compound & space group & functional & wavelength of the reflectance dip [nm] & R at the reflectance dip [%] \\
\hline
Zn$_4$AuCa$_5$ & P4/mmm, #123 & r2SCAN meta-GGA & 600 & 42 \\
rhombohedral trinickel diselenide & R32, #155 & r2SCAN meta-GGA & 440 & 50 \\
MoTaTi$_2$ & Immm, #71 & r2SCAN meta-GGA & 410 & 49 \\
Zn$_6$AgCo & P4/mmm, #123 & r2SCAN meta-GGA & 400 & 61 \\
In$_2$Rh$_3$Ti$_2$ & R-3m, #166 & r2SCAN meta-GGA & 610 & 47 \\
Y5Au2Bi & I4/mcm & r2SCAN meta-GGA & 400 & 35 \\
RhRuScSi$_2$ & I-4m2, #119 & r2SCAN meta-GGA & 670 & 50 \\
GaIrMg & P-6m2, #187 & r2SCAN meta-GGA & 600 & 49 \\
Zn$_2$AgSr & R3m, #160 & r2SCAN meta-GGA & 390 & 25 \\
tetragonal strontium disilicide & - & r2SCAN meta-GGA & 490 & 35 \\
PdLaAs & P6$_3$/mmc, #194 & r2SCAN meta-GGA & 460 & 38 \\
Sr2MgAg & P4/mmm & r2SCAN meta-GGA & 660 & 41 \\
YPt9Sn2 & P4/mmm & r2SCAN meta-GGA & 700 & 53 \\
YMgAuGa & F-43m & r2SCAN meta-GGA & 670 & 55 \\
ZnSrGe$_3$ & I4mm, #107 & r2SCAN meta-GGA & 600 & 51 \\
Mg$_2$AgGeTe$_4$ & I-42m, #121 & r²SCAN+rVV10 & 520 & 21 \\
GaPdSrBa & R3m, #160 & r²SCAN+rVV10 & 410 & 29 \\
Ni$_8$Zr$_3$Sc & R3m, #160 & r2SCAN meta-GGA & 450 & 53 \\
TlRb$_2$Sb$_2$ & C2/m, #12 & r²SCAN+rVV10 & 630 & 29 \\
GaMoTiC & P6$_3$mc, #186 & r2SCAN meta-GGA & 560 & 46 \\
Al$_2$Cu$_2$Ni$_2$TiHf & P-4m2, #115 & r2SCAN meta-GGA & 620 & 40 \\
Y$_4$BTe$_3$ & Cmmm, #65 & r²SCAN+rVV10 & 570 & 24 \\
Pd$_2$IrSc$_8$ & C2/m, #12 & r2SCAN meta-GGA & 410 & 38 \\
Zn$_2$YbLa & Fm-3m, #225 & r2SCAN meta-GGA & 670 & 53 \\
Zn$_3$LaSr$_2$ & Cmmm, #65 & r2SCAN meta-GGA & 610 & 59 \\
CsTlPbBi2 & I-4m2 & r²SCAN+rVV10 & 520 & 45 \\
europium dicarbide (EuC$_2$) & I4/mmm, #139 & r2SCAN meta-GGA & 470 & 8 \\
IrZnGa4 & I4/mcm & r2SCAN meta-GGA & 520 & 41 \\
IrNiMo & Imm2, #44 & r2SCAN meta-GGA & 480 & 62 \\
SnAu$_5$Ba$_6$ & Immm, #71 & r2SCAN meta-GGA & 400 & 22 \\
LaScIr2Ga2 & P-3m1 & r2SCAN meta-GGA & 410 & 45 \\
AlCuAg$_2$Te$_4$ & I-4, #82 & r²SCAN+rVV10 & 600 & 4 \\